First-principles data

1. orthorhombic W3Rh5 (Amm2), at p = 1.5 GPa: PET-OMat-S (machine-learned potential) (remark: without LO-TO splitting) top optical phonon 247 cm⁻¹
2. AuS2Cl (C2221): HSE06+D3 (remark: without LO-TO splitting) top optical phonon 668 cm⁻¹
3. rhombohedral In3GaNSb3 (R3m): PET-MAD-S 1.6 (machine-learned potential) (remark: without LO-TO splitting) top optical phonon 519 cm⁻¹
4. hexagonal BI3 (P63/m), at p = 6 GPa: PET-OMat-S+D3(BJ) (machine-learned potential) (remark: without LO-TO splitting) top optical phonon 705 cm⁻¹
5. cubic Ti3Sn (Pm-3n): DFT-r2SCAN (remark: without LO-TO splitting) top optical phonon 326 cm⁻¹
6. monoclinic HfVS4 (P2/m): rVV10 (remark: without LO-TO splitting) top optical phonon 341 cm⁻¹
7. tetragonal KGaSe2 (I4/mcm): HISS (remark: without LO-TO splitting) top optical phonon 289 cm⁻¹
8. orthorhombic ordered TiNbSe0.5S0.5 (Imma), [010]–[001] shear strain: +3.38%: rVV10 (remark: without LO-TO splitting) top optical phonon 312 cm⁻¹
9. rhombohedral ordered AlAs0.5Sb0.5 (R3m), +1% [11-20] uniaxial strain: DFT-PBEsol (remark: without LO-TO splitting) top optical phonon 354 cm⁻¹
10. WPt3Zn2 (P4/mmm): PET-OMat-S (machine-learned potential) (remark: without LO-TO splitting) top optical phonon 197 cm⁻¹
11. tetragonal BaAuCdGe2 (I-4m2): PET-OMat-S (machine-learned potential) (remark: without LO-TO splitting) top optical phonon 193 cm⁻¹
12. CdN6 (C2), +2.4% uniaxial strain along [100]: DFT-PBEsol (remark: without LO-TO splitting) top optical phonon 2171 cm⁻¹
13. ZrRu3C (Pm-3m): SOGGA (remark: without LO-TO splitting) top optical phonon 563 cm⁻¹
14. tetragonal ordered Na1.5Li0.5Te (P-4m2): SevenNet-l3i5+D3(BJ) (machine-learned potential) (remark: without LO-TO splitting) top optical phonon 249 cm⁻¹
15. tetragonal BaMgZrSe4 (P4/nbm), +2.4% equibiaxial strain in (001): DFT-HSE06 (remark: without LO-TO splitting) top optical phonon 338 cm⁻¹
16. YPdAg4 (F-43m): DFT-HSE06 (remark: without LO-TO splitting) top optical phonon 261 cm⁻¹